Computed values

MgTiGe₃O₉ (R-3, No. 148) / DFT (r2SCAN) / bulk elastic modulus: 222 GPa
triclinic KTl<sub>3</sub>Cr<sub>2</sub>V<sub>2</sub>Cl<sub>10</sub>F<sub>2</sub> (#1) / DFT (r2SCAN) / bulk elastic modulus: 15 GPa